Simulation summary

At the r²SCAN level, PdSbTe [P213] shows a highest phonon frequency of 171 cm-1, a mean phonon frequency of 120 cm-1, a Debye temperature of the mean phonon frequency of 230 K, a widest phonon gap of 0 cm-1, a zero point energy of 22.3 meV/atom and an isochoric specific heat at 298 K of 0.204 J/(g K).
At the r²SCAN level, the terbium iridium germanide TbIr2Ge2 [P4/nmm] shows a vibrational free energy (50 K) of 26 meV/atom, a vibrational free energy (100 K) of 21 meV/atom, a vibrational free energy (200 K) of -2 meV/atom, a vibrational free energy (298 K) of -36 meV/atom, a vibrational free energy (600 K) of -184 meV/atom and a vibrational free energy (1000 K) of -439 meV/atom.
At the r²SCAN level, perovskite gadolinium indate (at 300 K) shows a lattice thermal conductivity of 1.8 W/(m K), an isotopically pure lattice thermal conductivity of 1.8 W/(m K), a lattice thermal conductivity in 100 nm grains of 1.6 W/(m K), a lattice thermal diffusivity of 0.70 mm²/s, an isochoric heat capacity of 2.58 MJ/(m³ K) and a heat capacity weighted anharmonic linewidth percent of frequency of 7.1.
According to r2SCAN + spin-orbit coupling, electrons in C2H6BaN8O4 [C2/c] has a Seebeck coefficient at 600 K (doping 1e+18 per cm³) of -759 μV/K, a Seebeck coefficient at 600 K (doping 1e+19 per cm³) of -560 μV/K, a Seebeck coefficient at 600 K (doping 1e+20 per cm³) of -361 μV/K and a Seebeck coefficient at 600 K (doping 1e+21 per cm³) of -158 μV/K.
According to r2SCAN+rVV10, CuIn3P2Te2 [P-4m2] (at 300 K) has a median free path (heat carriers) of 100 nm, a median speed (heat carriers) of 1.9 km/s and a median lifetime (heat carriers) of 55 ps.
At the r²SCAN level, NaSm3SiS7 [P63] (remark: signs depend on the cell's orientation) shows a Pockels coefficient (r33) of -1.48 pm/V, a Pockels coefficient (r13) of 0.93 pm/V, a Pockels coefficient (r41) of -0.17 pm/V and a Pockels coefficient (r51) of 0.04 pm/V.
At the r2SCAN+U level, Sr7Mn4O15 [P21/c] shows a rms displacement along one axis at 0 K (Sr) of 0.040 Å, a rms displacement along one axis at 0 K (Mn) of 0.035 Å and a rms displacement along one axis at 0 K (O) of 0.058 Å.
According to r²SCAN, the S 2p core level of Bi2O2S (bismuth oxysulfide) [Pnnm] (reference: 2H-TaS2, in space group 194) has a binding energy from the valence band top of 159.52 eV, a binding energy shift of -1.29 eV, an initial state part of the shift of -1.39 eV and a screening part of the shift of 0.10 eV.